4H-SiC [P63mc], N on C's site next to a vacancy of Si, 4H polytype, charge -1, spin 1, on the hexagonal site of C and the quasi-cubic site of Si, about Cs symmetry, nucleus: Si with 4 C at 1.82 to 1.90 Å, 1.82 Å from the atom with the most spin, mean of 2 alike, the higher in isotropic coupling's size of 2 such
functional: HSE
remark: the isotropic part lacks core polarization
isotropic ²⁹Si hyperfine coupling a: 14.6 MHz
axial ²⁹Si hyperfine coupling b (A∥ = a + 2b): -0.30 MHz

c-Si, interstitial C atom adjacent to a substitutional Zn impurity (C_i–Zn_Si), charge -1, spin 1/2, about C2v symmetry, nucleus: Si with 4 Si at 2.33 to 2.36 Å, 3.19 Å from the atom with the most spin, mean of 4 alike
functional: HSE
remark: a lower, rearranged state exists; the isotropic part lacks core polarization
isotropic ²⁹Si hyperfine coupling a: -38.5 MHz
axial ²⁹Si hyperfine coupling b (A∥ = a + 2b): -3.27 MHz

α-quartz SiO2 [P3221], Pt on Si's site, charge 0, spin 1, about C2 symmetry, nucleus: Si with 4 O at 1.60 to 1.62 Å, 3.3 Å from the atom with the most spin, mean of 2 alike
functional: PBEsol on HSE06 geometries
remark: the isotropic part lacks core polarization
isotropic ²⁹Si hyperfine coupling a: 2.98 MHz
axial ²⁹Si hyperfine coupling b (A∥ = a + 2b): -0.45 MHz

beta-Si3N4, C substitutional on Si (C_Si), charge -3, spin 1/2, about C1 symmetry, nucleus: Si with 4 N at 1.71 to 2.13 Å and 1 C at 1.94 Å, 1.94 Å from the atom with the most spin
functional: DD-PBE0 on HSE06 geometries
remark: this charge is never the stable one; the isotropic part lacks core polarization
isotropic ²⁹Si hyperfine coupling a: 28.2 MHz
axial ²⁹Si hyperfine coupling b (A∥ = a + 2b): 1.61 MHz